First-principles data

crystal, theory, unsigned barrier strain [%]
AlInP₂/SiGe heterostructure with a cation-first interface and −1% strain in SiGe, GGA-PBEsol, 3.09
"AlIn3P4 on Ga4As3Sb at −0.5% strain, anion first, with Zn–Se pairs", GGA-PBEsol, 0.552
Al₄AsSb₃ on +1.6%-strained GaIn₃As₄ (anion first), GGA-PBEsol, 0.641
GaInP₂/Ga₂PAs heterostructure with a cation-first interface and +0.9% strain in Ga₂PAs, GGA-PBEsol, 1.04